A (001) slab of WCr (space group Imma, No. 74) (17.0 Å film) was studied in LDA, where its workfunction equals 5.08 eV.
A 2D sheet of HfZrTaS6 (space group Cm, No. 8) (1 layer) was studied in TASK (remark: doubtful), where its workfunction equals 5.05 eV.
Within PBEsol, a (0001) film of Mn2Ga2Si (about 10 Å thick (on the ordered crystal's own axes), with Al for the outermost Ga) is found to have a workfunction of 4.07 eV.
The (11-20) surface of YAuSi (space group P63mc) (10.6 Å film) was studied in PBEsol, where its workfunction equals 4.02 eV.
Within r²SCAN+rVV10, a sheet of Hf3Ta2Se10 (space group C2/m) (2 layers) is found to have a workfunction of 5.30 eV.
A (10-10) slab of V6Au (space group R-3, No. 148) (16.1 Å film) was studied in PBEsol, where its workfunction equals 4.36 eV.
The (010) surface of LaPdZn2Si (space group Imm2) (8.6 Å film) was studied in rev-vdW-DF2, where its workfunction equals 3.73 eV.
Within HSE06, a (110) slab of Ca2ZnGa6 (space group C2/m, No. 12) (10.1 Å film) (remark: doubtful: the cells may differ in a second way, such as a distortion that only some of them made, so their differences needn't come from the stated change) is found to have a workfunction of 3.22 eV.
Within PBEsol, a (110) slab of Ta3VW4 (space group P4/mmm, No. 123) (4.5 Å film) is found to have a workfunction of 4.71 eV.
The (010) surface of MoRhP (space group Pnma) (7.8 Å film) was studied in SG4, where its workfunction equals 4.64 eV.
A (10-10) slab of YPd2Si (space group P63/mmc, No. 194) (11.0 Å film) was studied in HISS, where its workfunction equals 3.42 eV.
Within HSE06, a (100) slab of Hf3CoGe2 (space group Pnma, No. 62) (15.8 Å film) is found to have a workfunction of 4.24 eV.
A (100) slab of BaAu2GaGe (space group P4/nmm, No. 129) (6.9 Å film) was studied in HSE06, where its workfunction equals 3.41 eV.
Within LDA, a neutral vacant Br site in a sheet of YBr3 (yttrium tribromide) (32-atom cell) (remark: doubtful: the cell's symmetry or starting geometry may have kept it from a lower structure) is found to have a workfunction of 3.63 eV.
Within HSE06, a thin (11-20)-oriented layer of La4N2O (about 9 Å thick (on the ordered crystal's own axes)) is found to have a workfunction of 2.52 eV.
A (001) slab of TaSn (space group P213, No. 198) (8.1 Å film) was studied in r²SCAN+SOC, where its workfunction equals 4.23 eV.